Computed values

formula; symmetry; case; method; remark; result
rhombohedral TiNbC; No. 166; neutral Ti on the Nb site (TiNb), simulation box of 24 atoms; r2SCAN; -; "average outward displacement of the defect's nearest neighbors -0.017 Å; maximum host-atom displacement 0.022 Å"
tetragonal TiTa₄Mn₅(110) slab; No. 123; 6.4 Å thin film; r2SCAN; doubtful; magnetic moment 0.64 Bohr magnetons per atom
hexagonal Zr₅Pb₃Sb; No. 193; neutral Zr on the Pb site (ZrPb), simulation box of 36 atoms; PBEsol; -; average DOS within approximately ±0.4 eV of the Fermi level 0.619 states/eV per atom
monoclinic YHSe₂; No. 11; -; rVV10; -; "hole effective mass (harmonic mean over directions) 0.531 mₑ; arithmetic mean of the Voigt and Reuss shear moduli 15.20 GPa; Young's modulus E in the Hill approximation 38.43 GPa; ν (Hill average) 0.264"
orthorhombic Mg₂ZnSSe₂; No. 36; Hg incorporated on the Zn sublattice (HgZn), on 1 of 8 sublattice sites; r2SCAN+rVV10; -; "computed maximum gap around the Fermi energy 2.875 eV; computed energy gap between occupied and unoccupied states 2.875 eV"
Ta3GeN; Cmcm; Bi substituting for Ge, 1 in 6; r2SCAN; -; energy of substitution 3.12 eV
tetragonal Sc₅CN₄(001) slab; No. 87; 9.0 Å thin film; r2SCAN; -; specific surface energy 1.40 J m-2
tetragonal Ta₅Nb₂(101) slab; No. 139; 9.7 Å thin film; v2-sregTM; -; electron work function 3.83 eV
monoclinic Rb₂Cu₂ZrS₄; No. 12; -; SevenNet-l3i5 (machine-learned potential); -; K_0 44 GPa
β-indium monoselenide; No. 194; Mn incorporated on the In sublattice (MnIn), on 1 of 16 sublattice sites; r2SCAN+D3(BJ); -; "unit-cell parameter a 4.032 Å; c lattice constant 16.78 Å; average distance from the dopant site to its 4 nearest neighbors 2.558 Å; change in average atomic volume -0.892 %"
HfRuPdGa; I-4m2; (100) surface, 10.5 Å film; HSEsol; doubtful: it includes the strain energy of another functional's geometry; specific surface energy 2.32 J m-2
tetragonal CrMn₂Si; No. 123; -; PBEsol; -; K_0 281 GPa
thallium(I) fluoride; -; film, in (010) orientation,, about 9 Å thick, with indium in place of the outermost thallium; HSE06; -; computed E_gap 2.95 eV
L12 PdCu3; Pm-3m; (311) surface, 5.5 Å film; MACE-MPA-0 (machine-learned potential); -; specific surface energy 1.54 J m-2
monoclinic AcAlS₃; No. 12; As incorporated on the S sublattice (AsS) (next to 2 Al), on 1 of 18 sublattice sites; HISS; -; "computed energy gap between occupied and unoccupied states 1.647 eV; net spin magnetic moment per cell 1 μB; largest on-site spin moment 0.359 μB"
HfSnO₄; -; film, in (001) orientation,, slab thickness of about 10 Å, surface indexed in the ordered cell; GAM; -; E_vac − E_CBM 4.30 eV
Ti2ZnAl3; Cmmm; -; HSE12s; -; computed E_gap 0.00 eV
cubic protactinium dioxide(110) slab; No. 225; 5.7 Å thin film; r2SCAN+SOC; doubtful: it includes the strain energy of another functional's geometry; specific surface energy 1.57 J m-2
tetragonal RhNi₃Al₄; No. 123; Co incorporated on the Ni sublattice (CoNi) (site 1 of 2), on 1 of 12 sublattice sites; r2SCAN+rVV10; -; average DOS within approximately ±0.4 eV of the Fermi level 0.472 states/eV per atom
orthorhombic Ta₂Ni₅(010) slab; No. 72; 10.9 Å thin film; MS0; doubtful: it includes the strain energy of another functional's geometry; specific surface energy 2.61 J m-2
orthorhombic Sr₂Pd₂Al(100) slab; No. 43; 10.2 Å thin film; r2SCAN; -; specific surface energy 0.91 J m-2
CsKOs2F12; R-3m; -; PBEsol; -; "largest on-site spin moment 2.073 μB; energy of mixing ΔE_mix (reference states: CsOsF₆ and KOsF₆, both in space group R3̄m) 3.116 meV/atom"
rhombohedral Hf₂Ta₂V₃C₇; No. 160; -; MACE-MPA-0 (machine-learned potential); -; ΔH_f -0.63 eV atom⁻¹
orthorhombic Zn₃STe₂; No. 21; neutral Zn self-interstitial (Znᵢ), simulation box of 24 atoms; r2SCAN+rVV10; -; "computed maximum gap around the Fermi energy 0.537 eV; computed energy gap between occupied and unoccupied states 0.537 eV"
tetragonal MnFe₃Se₄; No. 111; As incorporated on the Se sublattice (AsSe), on 1 of 16 sublattice sites; PBEsol; -; "average DOS within approximately ±0.4 eV of the Fermi level 0.997 states/eV per atom; spin polarization P close to the Fermi level -30.19 %; net spin magnetic moment per cell 3.198 μB; largest on-site spin moment 2.213 μB"
tetragonal Cu₂HgSnTe₄; No. 121; Li incorporated on the Cu sublattice (LiCu), Li doping level: 25%; r2SCAN+SOC; -; computed energy gap between occupied and unoccupied states 0.000 eV
rhombohedral CuZn₂GaSe₄; No. 160; neutral vacancy on the Cu sublattice (VCu), simulation box of 32 atoms; r2SCAN; -; average DOS within approximately ±0.4 eV of the Fermi level 0.203 states/eV per atom
trigonal TaMo₃Se₇Te; No. 156; -; HSE06; -; average DOS within approximately ±0.4 eV of the Fermi level 0.192 states/eV per atom
tetragonal TiNbWAl₅; No. 123; -; r2SCAN; -; "unit-cell parameter a 3.919 Å; c lattice constant 8.226 Å"
tetragonal TaNi; No. 123; -; r2SCAN; -; "unit-cell parameter a 2.737 Å; c lattice constant 3.744 Å"
orthorhombic Ta₃Ir₅; No. 65; -; PBEsol; -; average DOS within approximately ±0.4 eV of the Fermi level 0.680 states/eV per atom
In3P2As; Cc; (010) surface, 6.3 Å film; HSE06; -; E_vac − E_CBM 4.30 eV